* amorphous SiO2 with 4.1 OH groups per square nanometer, reaction O-SiH3* + H2O → O-SiH2(OH)* + H2 (co-reactant's ligand exchange; following O-H* + SiH3(NiPr2) → O-SiH3* + HNiPr2; the grafted Si is bonded to one O of the surface), 1.45 nm² cell: ωB97M-V//r2SCAN+rVV10 (remark: r2SCAN+rVV10 missed its lab check on barriers; one patch of a glass that a learned potential made) activation barrier relative to the adsorbed state 1.39 eV, ETS − E(separated reactants) 0.77 eV, backward barrier from the adsorbed products 2.03 eV
* hydroxylated α-Al2O3 substrate, (0001) face, bridging OH site density 15.3 nm⁻², reaction O-H* + O-AlMe(OiPr)* → (O)2Al(OiPr)* + CH4 (later ligand exchange; following O-H* + AlMe2(OiPr) → O-AlMe(OiPr)* + CH4; the grafted Al is bonded to one O and one OH of the surface), 1.37 nm² cell: ωB97M-V//r2SCAN+rVV10 (remark: r2SCAN+rVV10 missed its lab check on barriers) forward activation energy 1.15 eV, backward barrier from the adsorbed products 1.87 eV
* amorphous HfO2 surface bearing 6.7 OH groups per nm², reaction O-H* + HfCpCl3 → O-Hf(C5H5)Cl2* + HCl (HfCpCl3 = trichloro(cyclopentadienyl)hafnium), 1.19 nm² cell: ωB97M-V//r2SCAN+rVV10 (remark: r2SCAN+rVV10 missed its lab check on barriers; from a constrained structure, not a true saddle; one patch of a glass that a learned potential made) activation energy from the adsorbed state 1.40 eV, energy of the transition state with respect to the separated reactants -1.17 eV
* 2×1-reconstructed clean Ge(001), reaction H2O(g) → OH* + H* (dissociative adsorption) at neighbouring atoms of two dimers in one row (bare Ge and bare Ge), 2.56 nm² cell: rev-vdW-DF2//r2SCAN+rVV10 (remark: r2SCAN+rVV10 missed its lab check on barriers) activation barrier relative to the adsorbed state 0.77 eV, ETS − E(separated reactants) 0.29 eV, backward reaction barrier 1.01 eV
* amorphous Ta2O5 surface bearing 4.7 OH groups per nm², reaction Ru(PhEt)(Et-chd) → RuC8H12* + C8H10* (Ru(PhEt)(Et-chd) = (1-ethyl-1,4-cyclohexadiene)(ethylbenzene)ruthenium), 1.27 nm² cell: r2SCAN+rVV10 (remark: this method missed its lab check on barriers; a lower path may exist; crowded by its periodic images; one patch of a glass that a learned potential made; the saddle may be that of another motion; the slab has a lower form) activation energy from the adsorbed state 1.76 eV, energy of the transition state with respect to the separated reactants 0.28 eV
* β-ZrF4(100) with one additional formula unit of ZrF4, ligand transfer F* + SiHCl(CH3)2 → Cl* + SiHF(CH3)2, which hands Cl to the added Zr atom (originally bonded to 6 F), 1.54 nm² cell: ωB97M-V//r2SCAN+rVV10 (remark: r2SCAN+rVV10 missed its lab check on barriers; a lower path may exist) activation barrier relative to the adsorbed state 0.66 eV, ETS − E_separated reactants -0.02 eV, backward barrier from the adsorbed product state 0.90 eV, effective activation energy Ea,eff (largest uphill climb from any state to a later one, desorption included) 0.83 eV
* native oxide of tungsten, modeled as amorphous WO3 with 4.1 OH per nm², reaction O-H* + MoOCl4 → O-MoOCl3* + HCl, 1.46 nm² cell: HSE06-D3(BJ)//r2SCAN+rVV10 (remark: r2SCAN+rVV10 missed its lab check on barriers; a lower path may exist; one patch of a glass that a learned potential made; the saddle may be that of another motion) activation energy from the adsorbed state 0.80 eV, energy of the transition state with respect to the separated reactants -0.33 eV
* W(110) with 8.0×10¹⁴ cm⁻² F adsorbed on the terrace, etch step *WO2F + *F → WO2F2(g) (the W is an adatom, and takes F from the terrace), 1.13 nm² cell: r2SCAN+rVV10 (remark: not checked against measurements; the saddle may be that of another motion) activation barrier relative to the initial state 0.32 eV, backward barrier from the adsorbed product state 0.12 eV, effective activation energy Ea,eff (largest uphill climb from any state to a later one, desorption included) 4.17 eV
* bare Ru(0001), reaction BCl3 → BCl2* + Cl* (dissociative adsorption), 1.01 nm² cell: rev-vdW-DF2//r2SCAN+rVV10 (remark: r2SCAN+rVV10 missed its lab check on barriers) activation barrier relative to the adsorbed state 0.03 eV, ETS − E(separated reactants) -1.56 eV, backward reaction barrier 0.90 eV
* otherwise H-terminated Si(001)-(2×1), reaction SiCl3* + H* → SiCl2* + HCl(g) (elimination from an adsorbed fragment; the group's Cl leaves with the other site's H, and its Si atom bonds to that site) at the two atoms of one dimer (Si-SiCl3 and Si-H), 2.36 nm² cell: rev-vdW-DF2//r2SCAN+rVV10 (remark: not checked against measurements) forward activation energy 2.75 eV, backward barrier from the adsorbed products 0.76 eV
* clean molybdenum (110) surface, reaction MoCl5 → MoCl4* + Cl* at a full inhibitor layer of methanesulfonic acid (bound by MeSO3H → CH3SO3* + ½ H2; 5.9 per nm²), less one molecule per cell,, 1.54 nm² cell: rev-vdW-DF2//r2SCAN+rVV10 (remark: not checked against measurements; a higher saddle may lie on the way; an unconfirmed saddle; the adsorbed precursor is ionized, so this holds only at about one per cell; the reference layer relaxed to a lower form) activation energy from the adsorbed state 2.31 eV
* otherwise H-terminated Ge(001)-(2×1), reaction BH3(g) → BH2* + H* (dissociative adsorption; BH2 goes to the Sn atom and H to the Ge atom) at the two atoms of one dimer (bare Ge and bare Sn), 2.56 nm² cell: RPBE//r2SCAN+rVV10 (remark: r2SCAN+rVV10 missed its lab check on barriers) activation barrier relative to the adsorbed state 0.32 eV, ETS − E(separated reactants) -0.45 eV, backward reaction barrier 0.36 eV
* clean Si(001)-2×1, with one Sn atom in the nearest like top site that isn't bonded to the site, reaction GeH4(g) → GeH3* + H* (dissociative adsorption) at the two atoms of one dimer (bare Si and bare Si), 2.36 nm² cell: HSE06-D3(BJ)//r2SCAN+rVV10 (remark: r2SCAN+rVV10 missed its lab check on barriers) activation barrier relative to the adsorbed state 0.35 eV, ETS − E(separated reactants) -0.16 eV, backward reaction barrier 2.25 eV
* NH2/NH3-terminated AlN(0001), with NH2 on 3/4 and NH3 on 1/4 of the topmost Al atoms, reaction N-H* + Hf(NO3)4 → N-Hf(NO3)3* + HNO3, 1.00 nm² cell: rev-vdW-DF2//r2SCAN+rVV10 (remark: r2SCAN+rVV10 missed its lab check on barriers; a higher saddle may lie on the way; the adsorbed molecule has a nearly broken bond; the polar slab has an unscreened field) activation energy from the adsorbed state 1.72 eV
* Si0.5Ge0.5(100)-2×1 surface with one hydrogen atom bonded to each end of every dimer, reaction Ge-H* + BCl3 → Ge-Cl* + BHCl2, 1.22 nm² cell: ωB97M-V//r2SCAN+rVV10 (remark: r2SCAN+rVV10 missed its lab check on barriers; one random arrangement of the alloy) activation energy from the adsorbed state 0.60 eV, energy of the transition state with respect to the separated reactants 0.24 eV
* bare TiN(100), reaction [C2H6N]* + Ru(EtCp)(dmpd) → dmpd* + [C2H6N]Ru(EtCp) (Ru(EtCp)(dmpd) = (2,4-dimethylpentadienyl)(ethylcyclopentadienyl)ruthenium) at a full inhibitor layer of bis(dimethylamino)dimethylsilane (bound by SiMe2(NMe2)2 → SiC4H12N* + C2H6N*; 1.1 per nm²), 1.78 nm² cell: r2SCAN+rVV10 (remark: not checked against measurements; a higher saddle may lie on the way; a structure isn't fully relaxed; from a constrained structure, not a true saddle; its electronic state is in doubt; the true top may be higher) activation energy from the adsorbed state 3.73 eV